* RbNi(CN)2Cl (I4/mmm): r²SCAN maximum on-site magnetic moment 1.61 μ_B, μ0M 0.00 T, energy of the lowest non-ferromagnetic order relative to the ferromagnetic state -3 meV per magnetic atom
* Nb2W2Fe3 (P6/mmm, #191): r²SCAN maximum on-site magnetic moment 2.34 μ_B, μ0M 0.00 T, modulus of the electron spin polarization P(EF) 0.0 %, energy of the lowest non-ferromagnetic order relative to the ferromagnetic state -25 meV per magnetic atom